{"formula": "CoRuAl", "sg": "P3m1", "xc": "DFT-PBEsol", "ρ_calc [g/cc]": 8.015, "mean NN distance [Å]": 2.516, "lattice parameter along the a axis [Å]": 2.686, "cell parameter along the c axis [Å]": 12.40, "average Ru-site bond length (12 nearest neighbors) [Å]": 2.645}
{"formula": "cubic BaTiO3", "sg": "Pm-3m", "xc": "DFT (r2SCAN)", "lattice parameter along the a axis [Å]": 3.998, "ρ_calc [g/cc]": 6.061, "mean NN distance [Å]": 2.164, "minimum first-shell coordination distance d_min of O [Å]": 1.999, "maximum distance from O to its first-shell neighbors [Å]": 1.999, "experiment": "a = 4.012 Å (cubic perovskite, above 200 C), density 6 g/cm³ (cubic perovskite, approximate)"}